{"formula": "Cd4Hg2S5Te", "sg": "C222", "case": "neutral S vacancy (site 1 of 3), 24-atom cell, from the pure elements", "xc": "optB88-vdW", "remark": "doubtful: it includes the strain energy of another functional's geometry", "defect formation energy [eV]": 1.99}
{"formula": "Sc2Zn2O5 (scandium zinc oxide)", "sg": "R3m, No. 160", "case": "neutral O vacancy (VO) (site 1 of 5), 36-atom cell, chemical potentials of the pure elements", "xc": "PBEsol", "defect formation energy [eV]": 5.91}
{"formula": "Co-Cu-Al compound Co2Cu2Al3", "sg": "Cm, No. 8", "case": "neutral antisite Al on the Co sublattice (AlCo) (13-fold site), 35-atom cell, chemical potentials of the pure elements", "xc": "r²SCAN+rVV10", "remark": "doubtful: it includes the strain energy of another functional's geometry", "defect formation energy [eV]": 0.75}
{"formula": "Au-Ag-Cu compound AuAgCu2", "sg": "Pmmm, No. 47", "case": "neutral antisite Cu on the Ag sublattice (CuAg), 32-atom cell, chemical potentials of the pure elements", "xc": "SevenNet-l3i5 (machine-learned potential)", "defect formation energy [eV]": 0.01}